Computed values

We ran harmonic transition-state theory on rev-vdW-DF2 on CHOH* dissociation to COH* + H* at the (0001) surface of ruthenium (remark: this method missed its lab check on barriers; the saddle is mainly another motion than the bond's breaking) and found that its log10 of the forward rate constant in s⁻¹ (200 °C) is 11.7, its log10 of the forward rate constant in s⁻¹ (300 °C) is 12.0, its log10 of the forward rate constant in s⁻¹ (400 °C) is 12.1 and its log10 of the backward rate constant in s⁻¹ (300 °C, per site at unit coverages) is 2.0.
When the reaction Mo(N(CH3)2)4* → Mo(N(CH3)2)3* + N(CH3)2* on Mo(110) precovered with 11.4 H per nm² (slab cell with a surface area of 1.75 nm²) is calculated with harmonic transition-state theory on optB88-vdW//rev-vdW-DF2 (remark: the same calculation in rev-vdW-DF2 missed its lab check on clean surfaces' barriers; may be too fast, as any rise to the separated fragments isn't counted), the log10 of the forward rate constant in s⁻¹ (200 °C) is 10.7, the log10 of the forward rate constant in s⁻¹ (300 °C) is 11.0, the log10 of the forward rate constant in s⁻¹ (400 °C) is 11.1 and the log10 of the reaction probability per collision from the gas (300 °C, if the layer doesn't block it) is 0.0.